DFT results

Compound & Space group & System & Theory & Remark & ΔE_sub [eV] \\
\hline
MgPd14Sb & P4/mmm & Pt substituting for Pd (site 1 of 5), 1 in 28 & vdW-DF-cx & doubtful: it includes the strain energy of another functional's geometry & -0.09 \\
SnCoCu2Se4 & No. 121 & vanadium replacing tin, 1 in 4 & DFT (LDA) & - & 0.13 \\
Ta2TiB4 & No. 71 & tungsten replacing tantalum, 1 in 10 & r²SCAN+SOC & doubtful: it includes the strain energy of another functional's geometry & 0.92 \\
Ba2SrMgO & P4/mmm & Ca substituting for Ba, 1 in 12 & DFT-r2SCAN & - & -0.01 \\
CsCl-type AlPd & - & hafnium replacing palladium, 1 in 16 & MS-PBEl & doubtful: it includes the strain energy of another functional's geometry & 2.60 \\
layered RhLiO2 & No. 166 & magnesium replacing lithium, 1 in 13 & DFT-HSE06 & doubtful: it includes the strain energy of another functional's geometry & 0.93 \\
hexagonal Sb2Te & No. 164 & manganese replacing antimony (site 3 of 3), 1 in 24 & OFR2 & doubtful: it includes the strain energy of another functional's geometry & 1.14 \\
ordered Sc0.625Al0.375N & No. 10 & phosphorus replacing nitrogen (site 2 of 4), 1 in 16 & MACE-MPA-0 (machine-learned potential) & - & 4.00 \\
AlGaCuHf & No. 47 & zinc replacing gallium, 1 in 8 & DFT-r2SCAN & - & 0.54 \\
ordered W0.5Mo0.5SSe & No. 31 & chromium replacing tungsten, 1 in 4 & r²SCAN+rVV10 & - & 0.79 \\
Ir2AuTe4 & Fd-3m & Br substituting for Te, 1 in 32 & DFT-HSE06 & - & 0.49 \\
TaRb2F2Br4 & No. 12 & tellurium replacing bromine (site 2 of 2), 1 in 16 & DFT-PBEsol & - & 1.24 \\